1. monoclinic gallium sesquioxide(100), thickness t = 11.9 Å: HSE06@PBE theoretical direct band gap 3.952 eV [observed: bulk Ga2O3 (β, C2/m): smallest direct gap 4.9 eV (ARPES)]
2. Ca2SeTe [R3m]: r2SCAN meta-GGA theoretical direct band gap 3.061 eV
3. CsLuS2 [#194]: DFT-LDA theoretical direct band gap 2.595 eV
4. cubic dirubidium sulfide(111), thickness t = 18.1 Å: DFT (PBE) theoretical direct band gap 1.942 eV